We ran AM05 on Si substituting for As in Li2Mg3As2S [P4/mmm] (1 in 8) (remark: doubtful: it includes the strain energy of another functional's geometry) and found that its energy of substitution is 1.87 eV.